Calculated properties

formula; symmetry; case; functional; result
Hf₂Mo₃Ge₄(100) surface; P2₁/c, No. 14; 12.8-Å-thick slab; r2SCAN meta-GGA; γ_surf 1.6 J/m²
tetragonal SrTiO₃; I4/mcm, No. 140; point defect Co_Ti, on 1 of 8 sublattice sites; r2SCAN+rVV10; ΔE_sub 8.2 eV